Computed values

crystal  symmetry  functional  remark  result
Mn2ScTaO6  P21/c  r2SCAN+U  -  pressure coefficient of the band gap dE_g/dP -10.0 meV/GPa; calculated derivative of the band gap with respect to ln V 1.81 eV; logarithmic derivative of the magnetic moment with respect to volume 0.10; bulk modulus −V(∂P/∂V) 180 GPa
rhombohedral Mg₂Sc₃CrS₈  R-3m  DFT-r2SCAN  -  conduction-band effective mass parallel to the ab plane 1.5 m0; electron effective mass along [001] 1.6 m0
LaRhTe  P3m1  DFT-r2SCAN  -  ⟨V_Bader⟩(La) 22.0 Å³; ⟨V_Bader⟩(Rh) 23.7 Å³; ⟨V_Bader⟩(Te) 28.1 Å³
monoclinic PbCo(SO₄)₂  C2/m  DFT-HSE06  -  calculated Eg^dir 4.81 eV; calculated Eg^SOC 4.76 eV
orthorhombic Rb₂MgSn  Cmcm  DFT-r2SCAN  -  average Bader charge of Rb 0.70 e; average Bader charge of Mg 1.05 e; average Bader charge of Sn -2.45 e
orthorhombic Y₃MgAgAu₂Ga₂  Amm2  DFT-r2SCAN  -  Vzz(Mg) 0.34 ×10²¹ V/m²; EFG asymmetry parameter η at the Mg site 0.45; magnitude of the Mg quadrupole coupling constant 1.63 MHz; max. NQR freq. (Mg) 0.471 MHz; Vzz(Ag) -2.58 ×10²¹ V/m²; EFG asymmetry parameter η at the Ag site 0.80
tetragonal TiNi₅P  P4/mmm  DFT-r2SCAN  -  ε2 at 0.5 eV excluding the intraband (Drude) term 26; ε2 at 0.75 eV excluding the intraband (Drude) term 38; ε2 at 1 eV excluding the intraband (Drude) term 38; ε2 at 1.25 eV excluding the intraband (Drude) term 42; ε2 at 1.5 eV excluding the intraband (Drude) term 34; ε2 at 2 eV excluding the intraband (Drude) term 32
orthorhombic LaZn₂Al₄  Cmmm  DFT-r2SCAN  -  Vzz(La) 4.07 ×10²¹ V/m²; EFG asymmetry parameter η at the La site 0.09; magnitude of the La quadrupole coupling constant 20.3 MHz; max. NQR freq. (La) 4.34 MHz; Vzz(Zn) 0.85 ×10²¹ V/m²; EFG asymmetry parameter η at the Zn site 0.49
CaCu4Au8  I4/mmm  DFT-r2SCAN  -  absorption cross section per particle volume (C_abs/V) for a small sphere immersed in water, 400 to 700 nm 25 μm²/μm³; absorption cross section per particle volume (C_abs/V) for a small sphere immersed in water, 700 to 1350 nm 2.6 μm²/μm³
orthorhombic LaTaO₄  Cmc2₁  DFT-r2SCAN  -  B/G 1.96; longitudinal acoustic velocity 5.51 km s⁻¹; shear wave velocity 3.04 km s⁻¹; Debye sound velocity vD 3.39 km s⁻¹; ΘD 422 K; theoretical minimum κL 1.1 W/mK
monoclinic Sc₅O₅N  C2/m  DFT-r2SCAN  -  resistivity–mean free path product along the worst axis 20.5 ×10⁻¹⁶ Ω m²
Ca3GaP3  Pnma  DFT-r2SCAN  -  Vzz(Ga) -1.57 ×10²¹ V/m²; EFG asymmetry parameter η at the Ga site 0.98; magnitude of the Ga quadrupole coupling constant 6.51 MHz; max. NQR freq. (Ga) 3.74 MHz
orthorhombic Nb₂WSi₆  C222  DFT-r2SCAN  -  R at λ = 450 nm 53 %; R at λ = 550 nm 53 %; R at λ = 633 nm 52 %; R at λ = 650 nm 52 %
tetragonal SrBePF  P4/nmm  DFT-HSE06  -  calculated Eg^dir 2.02 eV; calculated Eg^SOC 1.99 eV
orthorhombic MgAgZn  Imma  DFT-r2SCAN  -  ε2 at 3 eV excluding the intraband (Drude) term 10; ε2 at 5 eV excluding the intraband (Drude) term 2.2
BaAg2BiF8  Pmn21  DFT-r2SCAN  -  Ag–F nearest-neighbor distance 2.21 Å; Bi–F nearest-neighbor distance 2.36 Å; Ba–F nearest-neighbor distance 2.61 Å
hexagonal TbGa₃  P6₃/mmc  DFT-r2SCAN  -  bulk modulus B0 79 GPa
monoclinic BaBi₂F₈  C2/m  DFT-r2SCAN  elastically unstable  D_calc 7.04 g/cm^3
cubic Cs₂NaCaF₆  Fm-3m  DFT-r2SCAN  -  average volume per atom 18.4 Å³ per atom
orthorhombic Y₃RhPd₂InSn₂  Amm2  DFT-r2SCAN  -  calculated bandgap 0.00 eV
hexagonal Hf₆FeGa₂  P-62m  DFT-r2SCAN  -  number of electrons in occupied 4p states per Ga atom 2.5; Ga 4p-band center vs. EF (occupied states) -2.32 eV
CsK2Au3As2  R-3m  r2SCAN+rVV10  -  average electron effective mass 0.23 m0
tetragonal BaNi₂Sb₂  I4/mmm  DFT-r2SCAN  -  reflectance dip wavelength 440 nm; reflectivity at the bottom of the spectral dip 29 %
orthorhombic LaPtCuIn₅  Imm2  DFT-r2SCAN  -  ε2 at 0.5 eV excluding the intraband (Drude) term 56; ε2 at 0.75 eV excluding the intraband (Drude) term 47; ε2 at 1 eV excluding the intraband (Drude) term 39; ε2 at 1.25 eV excluding the intraband (Drude) term 50; ε2 at 1.5 eV excluding the intraband (Drude) term 38; ε2 at 2 eV excluding the intraband (Drude) term 28